{"compound": "Pt3Ni4", "space_group": "Immm", "method": "GGA-PBEsol", "energy of formation [eV/atom]": -0.1}
{"compound": "Mg3Pd (11-20)", "space_group": "P63/mmc", "system": "9.2 Å film", "method": "r2SCAN+SOC", "remark": "doubtful", "density of states within about 0.2 eV of the Fermi level [states/eV per atom]": 0.471}
{"compound": "Y5Ge6", "space_group": "Cmmm", "method": "MACE-MPA-0 (machine-learned potential)", "energy of formation [eV/atom]": -0.8}
{"compound": "MnGeTe3", "space_group": "R-3", "method": "r2SCAN+rVV10", "energy of formation [eV/atom]": -0.3}
{"compound": "Mo4Ni3", "space_group": "Cmmm", "system": "chromium dopant on a molybdenum site (15-fold site), 1 in 16", "method": "r2SCAN+rVV10", "remark": "doubtful: the cells may be in different spin or electronic states, so their differences needn't come from the stated change", "density of states within about 0.4 eV of the Fermi level [states/eV per atom]": 0.936}
{"compound": "Fe3Co3Pt2Ni2 (110)", "space_group": "P4mm", "system": "3.9 Å film", "method": "r²SCAN", "density of states within about 0.2 eV of the Fermi level [states/eV per atom]": 0.703, "spin polarisation near the Fermi level [%]": -52.87, "largest spin moment on one atom [μB]": 3.225}
{"compound": "DyCo2Si2", "space_group": "I4/mmm", "method": "HISS", "calculated band gap [eV]": 0.0}
{"compound": "SrHfO3", "space_group": "Cmcm", "system": "calcium dopant on a strontium site (4-fold site), 1 in 8", "method": "r²SCAN", "substitution energy [eV]": 0.2}
{"compound": "Ga5As3Se3", "space_group": "Pmm2", "system": "tin dopant on a gallium site (next to 3 As and 1 Se), 1 in 30", "method": "r2SCAN+rVV10", "remark": "doubtful", "substitution energy [eV]": 1.8}
{"compound": "Sc5TeSe5", "space_group": "P-1", "system": "neutral scandium on the selenium site (site 1 of 3), 33-atom cell, from the pure elements", "method": "r²SCAN", "defect formation energy [eV]": 3.5}
{"compound": "Co3Ag2Cu3", "space_group": "Cm", "system": "neutral vacancy on the cobalt sublattice (next to 5 Ag, 2 Co and 5 Cu), 24-atom cell", "method": "HSE", "remark": "doubtful: the cells may be in different spin or electronic states, so their differences needn't come from the stated change", "density of states within about 0.4 eV of the Fermi level [states/eV per atom]": 0.279, "spin polarisation near the Fermi level [%]": -20.98, "net spin moment of the cell [μB]": 15.78, "largest spin moment on one atom [μB]": 2.068}
{"compound": "L21 Rh2CuSn (110)", "system": "8.7 Å film", "method": "r²SCAN", "work function [eV]": 4.7}
{"compound": "Mg3MnN3", "space_group": "P3", "system": "neutral vacancy on the manganese sublattice, 42-atom cell, from the pure elements", "method": "HSE", "remark": "doubtful: it includes the strain energy of another functional's geometry", "defect formation energy [eV]": 5.0}
{"compound": "La3Ag3In", "space_group": "P-1", "method": "r²SCAN", "density of states within about 0.4 eV of the Fermi level [states/eV per atom]": 0.998}
{"compound": "Ta3WMo8", "space_group": "Immm", "method": "GGA-PBEsol", "volume [Å³/atom]": 16}
{"compound": "Hf3NbMo2N6", "space_group": "R3", "system": "neutral vacancy on the hafnium sublattice (site 1 of 3), 48-atom cell", "method": "HSE12s", "density of states within about 0.4 eV of the Fermi level [states/eV per atom]": 0.274}
{"compound": "Zr2Ta2WC5", "space_group": "Cm", "method": "HSEsol", "density of states within about 0.4 eV of the Fermi level [states/eV per atom]": 0.228}
{"compound": "Co2Pd3Ni", "space_group": "P3m1", "system": "(11-20) surface, 5.3 Å film", "method": "GGA-PBEsol", "net moment [μB/atom]": 0.9}
{"compound": "InGa4P4As", "space_group": "R3m", "system": "neutral P-on-Ga antisite (site 4 of 4), 30-atom cell, from the pure elements", "method": "GGA-PBEsol", "defect formation energy [eV]": 2.6}
{"compound": "Ti3Sn", "space_group": "Pm-3m", "system": "lanthanum dopant on a titanium site, 1 in 24", "method": "GGA-PBEsol", "substitution energy [eV]": 1.1}
{"compound": "LaZr2CrN4", "space_group": "P21/m", "system": "phosphorus dopant on a nitrogen site (next to 1 Cr), 1 in 16", "method": "r²SCAN", "substitution energy [eV]": 1.6}
{"compound": "LaAgZn2", "space_group": "Pnma", "method": "BLYP", "density of states within about 0.4 eV of the Fermi level [states/eV per atom]": 0.704}
{"compound": "Mg8SeTe7", "space_group": "Pmm2", "method": "r2SCAN+D3(BJ)-ATM", "volume [Å³/atom]": 32}
{"compound": "epsilon-Fe5Al8", "system": "gallium dopant on an aluminum site (12-fold site), 1 in 16", "method": "HSE", "density of states within about 0.4 eV of the Fermi level [states/eV per atom]": 0.294, "spin polarisation near the Fermi level [%]": -9.74, "net spin moment of the cell [μB]": 23.4, "largest spin moment on one atom [μB]": 2.866}
{"compound": "Sc2NO", "space_group": "R-3m", "system": "W substituting for Sc, 1 in 26", "method": "PET-OMAD-S (machine-learned potential)", "substitution energy [eV]": 4.4}
{"compound": "MoPt4 (100)", "space_group": "I4/m", "system": "15.5 Å film", "method": "GGA-PBEsol", "work function [eV]": 5.3}
{"compound": "Ta2Si", "space_group": "I4/mcm", "system": "palladium dopant on a tantalum site, 1 in 16", "method": "r²SCAN", "density of states within about 0.4 eV of the Fermi level [states/eV per atom]": 0.520}
{"compound": "CaAuZn3", "system": "(100) surface slab, about 8 Å thick, with Pt for the outermost Au", "method": "GGA-PBEsol", "work function [eV]": 3.3}
{"compound": "TiCoNiGa", "space_group": "F-43m", "system": "W substituting for Ti, 1 in 8", "method": "GGA-PBEsol", "remark": "doubtful: two programs disagree under PBEsol", "net spin moment of the cell [μB]": 2.129}
{"compound": "TaRh4Al5 (110)", "space_group": "P4/mmm", "system": "6.2 Å film", "method": "HSE", "remark": "doubtful: it includes the strain energy of another functional's geometry", "surface energy [J/m2]": 2.2}
{"compound": "Ag2CdSiS3Te", "space_group": "Cm", "method": "PET-OMat-S (machine-learned potential)", "remark": "without LO-TO splitting", "top optical phonon [cm-1]": 472}
{"compound": "MnSnSb2O8", "space_group": "Cmmm", "system": "neutral vacancy on the antimony sublattice, 24-atom cell, from the pure elements", "method": "r²SCAN", "remark": "not the ground state; doubtful", "defect formation energy [eV]": 6.6}